We ran ωB97M-V//ωB97X-D3(BJ) on the dissociation of gas-phase InF2(OH)⁺ into InF(OH)⁺ and F (remark: not checked against measurements) and found that its dissociation energy at 0 K is 1.62 eV.

When the gas-phase dissociation SnMe3(SiH3)⁺ → SnMe2(SiH3)⁺ + CH3 is calculated with ωB97M-V//ωB97X-D3(BJ) (remark: not checked against measurements), the dissociation energy at 0 K is 0.94 eV.

When the gas-phase dissociation Ta(iPr)F4⁻ → TaF4 + iPr⁻ is calculated with ωB97M-V//ωB97X-D3(BJ) (remark: not checked against measurements), the dissociation energy at 0 K is 3.98 eV.

When the gas-phase dissociation TeCl(NEtMe)⁺ → TeCl⁺ + NEtMe is calculated with ωB97M-V//ωB97X-D3(BJ) (remark: not checked against measurements; the ion is at best metastable), the dissociation energy at 0 K is 3.03 eV.

We ran ωB97M-V//ωB97X-D3(BJ) on the gas-phase dissociation Mo(NtBu)Me⁻ → MoMe⁻ + NtBu (remark: not checked against measurements) and found that its dissociation energy at 0 K is 4.47 eV.

We ran ωB97M-V//ωB97X-D3(BJ) on the gas-phase dissociation Ni(CO)2(PMe3)⁺ → Ni(CO)(PMe3) + CO⁺ (remark: not checked against measurements; the double hybrid and the other functionals disagree) and found that its dissociation energy at 0 K is 9.16 eV.

We ran ωB97M-V//ωB97X-D3(BJ) on the gas-phase dissociation IrF(CO)3⁻ → Ir(CO)3 + F⁻ (remark: not checked against measurements) and found that its dissociation energy at 0 K is 2.74 eV.

When the gas-phase dissociation HfCl3(NMe2)⁺ → HfCl2(NMe2)⁺ + Cl is calculated with ωB97M-V//ωB97X-D3(BJ) (remark: not checked against measurements), the dissociation energy at 0 K is 3.57 eV.

We ran ωB97M-V//ωB97X-D3(BJ) on the gas-phase dissociation MgH(OEt)⁻ → Mg(OEt)⁻ + H (remark: not checked against measurements) and found that its dissociation energy at 0 K is 1.90 eV.

We ran ωB97M-V//ωB97X-D3(BJ) on the gas-phase dissociation HfCp2Cl2⁻ → HfCp2Cl + Cl⁻ (remark: not checked against measurements) and found that its dissociation energy at 0 K is 1.67 eV.

We ran ωB97M-V//ωB97X-D3(BJ) on formation of the H⁺ fragment ion from gaseous MoH(CO)⁺ by neutral loss of Mo(CO) (remark: not checked against measurements) and found that its dissociation energy at 0 K is 9.40 eV.

We ran ωB97M-V//ωB97X-D3(BJ) on the gas-phase dissociation SF4Cl⁻ → SF3Cl + F⁻ (remark: not checked against measurements) and found that its dissociation energy at 0 K is 2.87 eV.

When the gas-phase dissociation IrCp(CO)⁺ → Ir(CO) + Cp⁺ is calculated with ωB97M-V//ωB97X-D3(BJ) (remark: not checked against measurements), the dissociation energy at 0 K is 4.61 eV.

When the gas-phase dissociation AlH(vinyl)⁻ → Al(vinyl)⁻ + H is calculated with ωB97M-V//ωB97X-D3(BJ) (remark: not checked against measurements), the dissociation energy at 0 K is 2.96 eV.

We ran ωB97M-V//ωB97X-D3(BJ) on formation of the H⁺ fragment ion from gaseous SeHCl⁺ by neutral loss of SeCl (remark: not checked against measurements) and found that its dissociation energy at 0 K is 6.98 eV.

We ran ωB97M-V//ωB97X-D3(BJ) on the gas-phase dissociation BMe2(OH)⁺ → BMe2⁺ + OH (remark: not checked against measurements) and found that its dissociation energy at 0 K is 2.40 eV.